formula; symmetry; functional; result
AgIr₃Sb₄Sr₂; P-4m2, tetragonal; r²SCAN; states at the Fermi level 0.48 per eV per atom
Nb3Cr3N; Fd-3m; r²SCAN; "states at the Fermi level per eV per atom of its element (Nb 4d) 0.61; states at the Fermi level per eV per atom of its element (Cr 3d) 0.87; states at the Fermi level per eV per atom of its element (N 2p) 0.060"
Ag₃Au₂In₂; C2/m, monoclinic; r²SCAN; "permittivity at 633 nm (ε1) -23; permittivity at 633 nm (ε2) 17"
ZrTa2N4; Cmcm; r²SCAN; "nearest neighbours (Ta–N) 2.05 Å; nearest neighbours (Zr–N) 2.22 Å"
InNSc₂; Cmcm, orthorhombic; r²SCAN; "magnetisation 0.093 T; spin polarisation at Fermi level -10 %"
Hf2NiPt; P21/m; r²SCAN; "states at Fermi level with spin-orbit coupling 0.53 per eV per atom; cohesive energy with spin-orbit coupling 6.30 eV/atom"
EuSc2Te4; P2/m; r2SCAN+rVV10; states at the Fermi level 0.17 per eV per atom
AlEuH₆Na; F-43m, cubic; r²SCAN; "electrons per atom (filled shells, Eu 5d) 1.5; band centre from the valence band top (filled shells, Eu 5d) -5.04 eV; electrons per atom (filled shells, Eu 4f) 7.0; band centre from the valence band top (filled shells, Eu 4f) -0.33 eV; electrons per atom (filled shells, Al 3p) 2.1; band centre from the valence band top (filled shells, Al 3p) -5.75 eV"